Simulation summary

rhombohedral Sn$_{4}$Pd$_{3}$(10$\bar{1}$1) surface (space group R$\bar{3}$m), film thickness 11.0 Å by r²SCAN => mean distance to the closest neighbouring atom 2.693 Å, film thickness (nucleus to nucleus) 9.331 Å, minimum nearest-neighbour distance 2.647 Å
cubic Ga$_{3}$AlCu$_{4}$Ag$_{4}$Ti$_{4}$ (space group P$\bar{4}$3m) by TM => average DOS within approximately ±0.4 eV of the Fermi level 0.546 states/eV per atom
tetragonal Zn$_{6}$Cr (space group I4/mmm), Al dopant on a Zn site (site 1 of 2), 1-in-24 replacement by HSEsol => average DOS within approximately ±0.4 eV of the Fermi level 0.255 states/eV per atom, spin polarisation of the electronic states near the Fermi level -3.58 %, M$_{tot}$ per cell 0.298 μB, maximum local spin moment 3.314 μB
monoclinic Ni$_{5}$As (space group C2/m), Sb dopant on an As site, 1-in-6 replacement by r²SCAN => cell parameter a 5.072 Å, b lattice parameter 6.887 Å, unit cell dimension c 7.643 Å, average distance from the dopant site to its 8 nearest neighbors 2.510 Å, change in average atomic volume 0.852 %
hexagonal Ir$_{3}$HfB$_{4}$ (space group P6$_{3}$/m), neutral B on the Ir site, 32-atom supercell, elemental reference states by SevenNet-l3i5 (machine-learned potential) => formation enthalpy 1.6 eV
tetragonal AlAuPd$_{2}$ (space group P4/mmm), Li dopant on a Pd site, 1-in-16 replacement by r²SCAN => cell parameter a 2.936 Å, unit cell dimension c 7.009 Å, average distance from the dopant site to its 13 nearest neighbors 2.839 Å, change in average atomic volume -0.062 %
L21 FeCo$_{2}$Si, Ge dopant on a Si site, 1-in-8 replacement by HSE06 => average DOS within approximately ±0.4 eV of the Fermi level 0.113 states/eV per atom, spin polarisation of the electronic states near the Fermi level 99.81 %, M$_{tot}$ per cell 48 μB, maximum local spin moment 3.314 μB
Sr4Pd2Au (space group R-3m) by MS-PBEl (remark: doubtful: it includes the strain energy of another functional's geometry) => formation energy -0.5 eV atom⁻¹
Al$_{2}$Cu$_{3}$Au$_{2}$, (001)-oriented slab, ≈13-Å-thick layer, indices in the ordered crystal's lattice basis by HSE06 => calculated E$_{gap}$ 0.0 eV
aluminium chloride, Pb replacing Al in a sheet, substituted fraction x = 1/8 by r2SCAN+rVV10 => calculated maximum gap around the Fermi energy 4.505 eV, calculated energy of the lowest unoccupied state relative to the highest occupied state 0.324 eV
Ta4WCr (space group P4/mmm), (110) surface, 6.7 Å film by PBEsol => average DOS within approximately ±0.2 eV of the Fermi level 1.249 states/eV per atom
triclinic LaSeO$_{3}$F(100) surface (space group P$\bar{1}$), film thickness 9.2 Å by TM => calculated E$_{gap}$ 4.4 eV